Simulation summary

formula, symmetry, case, method, remark, result
Y₃NbO₇, C222₁, -, PBEsol, -, average high-frequency dielectric constant 4.805; n_∞ (orientational average) 2.192
ZrPd₃(100), I4/mmm, 5.9 Å film, SOGGA, -, surface energy σ 2.31 J/m^2
ZrPdAg(110), I4mm, 12.3 Å film, HSE06, doubtful: it includes the strain energy of another functional's geometry, surface energy σ 1.51 J/m^2
ScFeCo₂C, P4/mmm, -, PBEsol+DMFT, -, maximum PM-phase persistent d-shell moment 0.542 Bohr magnetons; largest equal-time local magnetic moment of any d shell 1.785 Bohr magnetons